compound & space group & case & functional & remark & substitution energy [eV] \\
\hline
tetragonal ordered Hg$_{0.5}$Zn$_{0.5}$S & P$\bar{4}$m2, tetragonal & Cd atom occupying a Hg lattice site, site fraction 1/8 & HSE06 & doubtful: it includes the strain energy of another functional's geometry & -1.08 \\
cubic AgAl$_{7}$ intermetallic & Fm$\bar{3}$m, cubic & Li atom occupying an Ag lattice site, site fraction 1/4 & PBEsol & - & -0.21 \\
Ba5V5O14 & P-3m1 & Y substituting for Ba (9-fold site), 1 in 5 & BLYP & doubtful: it includes the strain energy of another functional's geometry & 0.80 \\
alpha-Pd$_{3}$Nb & - & Zn atom occupying a Nb lattice site, site fraction 1/9 & PET-OMat-S (machine-learned potential) & - & 0.15 \\
gamma-Nb4N3 & I4/mmm & F substituting for N (site 1 of 2), 1 in 15 & SevenNet-0 (machine-learned potential) & - & 0.16 \\
cubic Y2O3 & Ia-3 & Na substituting for Y (site 1 of 2), 1 in 16 & LDA & doubtful: it includes the strain energy of another functional's geometry & 9.50 \\
ilmenite CdSnO3 & R-3 & In substituting for Cd, 1 in 8 & MS1 & doubtful: it includes the strain energy of another functional's geometry & -0.39 \\
rhombohedral Mg$_{4}$Pt$_{2}$Ag intermetallic & R$\bar{3}$m, rhombohedral & Cd atom occupying an Ag lattice site, site fraction 1/4 & TM & doubtful: it includes the strain energy of another functional's geometry & 0.02 \\
tetragonal ZrAu$_{2}$ intermetallic & I4/mmm, tetragonal & Cd atom occupying an Au lattice site, site fraction 1/18 & PBEsol & - & 1.20 \\
L12 Ni$_{3}$Ge & Pm$\bar{3}$m, cubic & Zn atom occupying a Ge lattice site, site fraction 1/8 & r2SCAN+SOC & - & 0.63 \\
rhombohedral ordered In$_{0.6}$Ga$_{0.4}$P$_{0.2}$Sb$_{0.8}$ & R3m, rhombohedral & Te atom occupying a Sb lattice site (site 2 of 4), site fraction 1/16 & PET-OMAD-S (machine-learned potential) & - & -0.22 \\
rhombohedral GaLaO$_{3}$ & R$\bar{3}$c, rhombohedral & Sb atom occupying a Ga lattice site, site fraction 1/6 & PBEsol & doubtful: two programs disagree under PBEsol & 3.69 \\
monoclinic copper tin sulfide (Cu$_{2}$SnS$_{3}$) & Cc, monoclinic & I atom occupying a S lattice site (site 3 of 3), site fraction 1/18 & MACE-MPA-0+D3(BJ) (machine-learned potential) & - & 0.64 \\
monoclinic potassium thallium bromide (KTl$_{2}$Br$_{3}$) & C2/m, monoclinic & Cl atom occupying a Br lattice site (site 2 of 2), site fraction 1/15 & r²SCAN & - & -0.24 \\
cubic HfCu$_{4}$Al intermetallic & F$\bar{4}$3m, cubic & Ni atom occupying a Cu lattice site, site fraction 1/16 & r²SCAN & - & -0.69 \\
Y2PdGa & P4/mmm & Ge substituting for Ga, 1 in 8 & PBEsol & - & -0.29 \\
As5P & Aem2 & Se substituting for P, 1 in 6 & MACE-MPA-0+D3(BJ) (machine-learned potential) & - & -0.13 \\
orthorhombic gallium vanadium oxide (GaVO$_{4}$) & Cmcm, orthorhombic & Ge atom occupying a Ga lattice site, site fraction 1/6 & WC & doubtful: it includes the strain energy of another functional's geometry & 2.08 \\
monoclinic cadmium zinc telluride (Cd$_{2}$ZnTe$_{3}$) & Cc, monoclinic & I atom occupying a Te lattice site (site 2 of 3), site fraction 1/18 & PBEsol & doubtful & 0.57 \\
ilmenite-type SnZnO$_{3}$ & R$\bar{3}$, rhombohedral & Ru atom occupying a Zn lattice site, site fraction 1/8 & r²SCAN & - & 3.10 \\
hexagonal NaBC & P$\bar{6}$m2, hexagonal & Ga atom occupying a B lattice site, site fraction 1/12 & MS-PBEl & doubtful: it includes the strain energy of another functional's geometry & 2.70 \\
tetragonal Y$_{3}$Zn intermetallic & P4/mmm, tetragonal & Cd atom occupying a Zn lattice site, site fraction 1/8 & SevenNet-0 (machine-learned potential) & - & -0.02 \\
rhombohedral Sr$_{3}$Au$_{2}$ intermetallic & R$\bar{3}$, rhombohedral & Ga atom occupying an Au lattice site, site fraction 1/12 & PET-MAD-S 1.6 (machine-learned potential) & - & 0.88 \\
tetragonal copper gallium oxide (Cu$_{6}$GaO$_{8}$) & I4/mmm, tetragonal & Ni atom occupying a Cu lattice site, site fraction 1/12 & PBEsol & - & -0.70 \\